{"formula": "SrAs", "sg": "P-62m", "xc": "r²SCAN+rVV10", "lattice thermal conductivity along the most conductive direction at 300 K (BTE, r2SCAN) [W/mK]": 4.53, "fraction of lattice thermal conductivity κ_L retained in 50 nm grains at 300 K in r2SCAN with van der Waals interactions [%]": 61}
{"formula": "Zn4H2SCl4", "sg": "Cmc21", "xc": "DFT-HSE06", "enthalpy of formation [eV per atom]": -0.86}